DFT results

When tetragonal Ti5Si4(101) with a hexagonal Pd2Ge(10-10) overlayer is calculated with r2SCAN+rVV10, the separation work is 3.62 J m⁻², the minimum atom–atom distance between film and substrate is 2.30 angstrom and the Φ(Pd2Ge) − Φ(Ti5Si4) is 0.203 eV. We ran r2SCAN+rVV10 on Fm-3m Al(110) on Cmce CoGe2(201) and found that its separation work is 2.40 J m⁻², its minimum atom–atom distance between film and substrate is 2.38 angstrom and its Φ(Al) − Φ(CoGe2) is -0.756 eV. We ran r2SCAN+rVV10 on Fm-3m Al(100) on Pnma Nb2C(011) and found that its separation work is 3.18 J m⁻², its minimum atom–atom distance between film and substrate is 2.00 angstrom and its Φ(Al) − Φ(Nb2C) is 0.470 eV. When β-Lu2Si2O7(110) with a cubic CaO(100) overlayer is calculated with r2SCAN+rVV10, the separation work is 1.27 J m⁻², the minimum atom–atom distance between film and substrate is 2.25 angstrom and the interface dipole Δ is -1.82 eV. We ran r2SCAN+rVV10 on tetragonal Nb5Se4(110) with a tetragonal Sn(101) overlayer and found that its separation work is 0.953 J m⁻², its minimum atom–atom distance between film and substrate is 3.01 angstrom and its Φ(Sn) − Φ(Nb5Se4) is 0.701 eV. We ran r2SCAN+rVV10 on Im-3m Na(100) on I4/m Nb4N5(001) and found that its separation work is 0.928 J m⁻², its minimum atom–atom distance between film and substrate is 2.27 angstrom and its Φ(Na) − Φ(Nb4N5) is -0.390 eV. We ran r2SCAN+rVV10 on cubic PbTiO3(100) with a cubic MgSe(100) overlayer, fit 2 and found that its separation work is 0.697 J m⁻², its minimum atom–atom distance between film and substrate is 2.10 angstrom and its interface dipole Δ is 0.648 eV. When I41/amd YSi2(001) on Pm-3m BaMoO3(100) is calculated with r2SCAN+rVV10, the separation work is 2.35 J m⁻², the minimum atom–atom distance between film and substrate is 1.88 angstrom and the Φ(YSi2) − Φ(BaMoO3) is 1.31 eV.